DFT results

| crystal | system | method | remark | isotropic ¹¹⁹Sn hyperfine coupling constant A_iso [MHz] | ¹¹⁹Sn dipolar hyperfine coupling T (A∥ = a_iso + 2T) [MHz] |
|---|---|---|---|---|---|
| tetragonal rutile SnO2 | Ga atom occupying a Sn lattice site (GaSn), charge +1, spin 1, about C2v symmetry, nucleus: Sn with 6 O at 2.01 to 2.19 Å, 2.19 Å from the atom with the most spin, mean of 2 alike | r²SCAN on HSE06 geometries | the isotropic part lacks core polarization | 63.7 | 2.39 |